Simulation summary

formula  system  theory  remark  thermochemical reaction threshold ΔE(0 K) [eV]
gas-phase reaction e + N2O → N2 + O⁺ + 2e  parent molecule: nitrous oxide  ωB97M-V//ωB97X-D3(BJ)  -  15.42
gas-phase dissociative electron attachment e⁻ + NHMe → NMe + H⁻  parent molecule: methylaminyl radical  r2SCAN-D4//ωB97X-D3(BJ)  not checked against measurements  2.82
the gas-phase dissociative electron attachment e⁻ + AlF3(NHMe2) → AlF2(NHMe2)⁻ (as loosely held pieces) + F  -  PBE0-D3(BJ)//ωB97X-D3(BJ)  not checked against measurements  6.01
gas-phase ion-pair formation e⁻ + TaEtCl4 → TaEtCl3⁺ (rearranged) + Cl⁻ + e⁻  -  ωB97M-V//ωB97X-D3(BJ)  not checked against measurements  6.93
gas-phase dissociative ionization e⁻ + Zr(NEtMe) → Zr + NEtMe⁺ (rearranged) + 2 e⁻  -  CCSD(T)//ωB97X-D3(BJ)  not checked against measurements; a ground state's spin is unsure; an atom's spin-orbit lowering may be too small  8.83
gas-phase dissociative electron attachment e⁻ + Co(iPr-amd) → Co⁻ + iPr-amd  iPr-amd: N,N'-diisopropylacetamidinato  B2GP-PLYP-D3(BJ)//ωB97X-D3(BJ)  not checked against measurements; spin-contaminated; an electronic state is unsure  1.79
gas-phase DEA reaction CaCl2 + e⁻ → CaCl + Cl⁻  -  CCSD(T)//ωB97X-D3(BJ)  not checked against measurements  1.45
O atom elimination from CoOCl2 upon gas-phase electron capture to leave the CoCl2⁻ anion  -  r2SCAN-D4//ωB97X-D3(BJ)  not checked against measurements  0.36
the gas-phase dissociative ionization e⁻ + VO(NH2) → VO⁺ + NH2 + 2 e⁻  -  B2GP-PLYP-D3(BJ)//ωB97X-D3(BJ)  not checked against measurements  10.51
F atom elimination from OF2 upon gas-phase electron capture to leave the OF⁻ anion  -  r2SCAN-D4//ωB97X-D3(BJ)  not checked against measurements  -0.32
gas-phase dissociative electron attachment e⁻ + ZnMe(OH) → ZnMe + OH⁻  -  r2SCAN-D4//ωB97X-D3(BJ)  not checked against measurements  2.65
the gas-phase dissociative ionization e⁻ + Ni(CO)(PH3) → Ni(CO)⁺ + PH3 + 2 e⁻  -  CCSD(T)//ωB97X-D3(BJ)  not checked against measurements; some of this molecule's thresholds have a large triples correction  9.35
the gas-phase ion-pair formation e⁻ + ZrHF → ZrF⁺ + H⁻ + e⁻  -  B2GP-PLYP-D3(BJ)//ωB97X-D3(BJ)  not checked against measurements  9.09
the gas-phase dissociative ionization e⁻ + SF6 → SF5⁺ + F + 2 e⁻  -  ωB97M-V//ωB97X-D3(BJ)  not checked against measurements  13.97
electron-induced dipolar dissociation of gaseous P(SH)3 into P(SH)2⁺ and SH⁻  -  PBE0-D3(BJ)//ωB97X-D3(BJ)  not checked against measurements  7.81
gas-phase DEA reaction IrO2(OH) + e⁻ → IrO(OH) + O⁻  -  ωB97M-V//ωB97X-D3(BJ)  not checked against measurements  2.82